Calculated properties

compound & symmetry & system & method & remark & ΔE_sub [eV] \\
\hline
hexagonal ZrHfB4 & P6/mmm, hexagonal & Na(Zr), 1 in 4 & rev-vdW-DF2 & doubtful: it includes the strain energy of another functional's geometry & 4.61 \\